DFT results

InGa5P6 (space group Pmm2) | r2SCAN+D4 | mean electronic relative permittivity: 9.503 | long-wavelength refractive index (mean over directions): 3.083
SrLaAsS (space group R3m, rhombohedral) | PBEsol (remark: doubtful) | mean electronic relative permittivity: 9.843 | long-wavelength refractive index (mean over directions): 3.137
NaAlPo2 (space group I4/mcm) | PBEsol (remark: doubtful) | mean electronic relative permittivity: 10.88 | long-wavelength refractive index (mean over directions): 3.299
MgAlNO (space group Pca2₁, orthorhombic) | PBEsol | mean electronic relative permittivity: 3.806 | long-wavelength refractive index (mean over directions): 1.951
KIBr₂ (space group R3̄m, rhombohedral) | N12 | mean electronic relative permittivity: 2.812 | long-wavelength refractive index (mean over directions): 1.677 | birefringence (extraordinary less ordinary index): 0.637
Zn₃AsPO₈ (space group P1, triclinic) | r2SCAN+D3(BJ) | mean electronic relative permittivity: 3.248 | long-wavelength refractive index (mean over directions): 1.802
Se₄TeO (space group C2, monoclinic) | EV93 (remark: doubtful) | mean electronic relative permittivity: 11.21 | onset of strong absorption (10 per μm): 1.636 eV | refractive index at 589 nm: 4.403 | long-wavelength refractive index (mean over directions): 3.348
Na2TaNbO6 (space group R3) | r2SCAN | mean electronic relative permittivity: 4.735 | long-wavelength refractive index (mean over directions): 2.176 | birefringence (extraordinary less ordinary index): -0.039